Calculated properties

CrMnAl (I4mm) by MACE-MPA-0 (machine-learned potential) -> elastic constant C44 116.1 GPa, Poisson's ratio (Hill average) 0.230, longitudinal speed of sound in a polycrystal 6.811 km/s, transverse speed of sound in a polycrystal 4.032 km/s, elastic Debye temperature 577.9 K
CoPtSi (P4/nmm) by PET-OMat-S (machine-learned potential) -> elastic constant C44 40.24 GPa, Poisson's ratio (Hill average) 0.363, longitudinal speed of sound in a polycrystal 4.927 km/s, transverse speed of sound in a polycrystal 2.284 km/s, elastic Debye temperature 326.6 K
MoPt5Cu4 (P4/mmm) by SevenNet-0 (machine-learned potential) -> elastic constant C44 68.84 GPa, Poisson's ratio (Hill average) 0.381, longitudinal speed of sound in a polycrystal 4.302 km/s, transverse speed of sound in a polycrystal 1.885 km/s, elastic Debye temperature 261.1 K
Mg3La4Ge (P4/mmm) by PET-OMAD-S (machine-learned potential) -> elastic constant C44 26.99 GPa, Poisson's ratio (Hill average) 0.343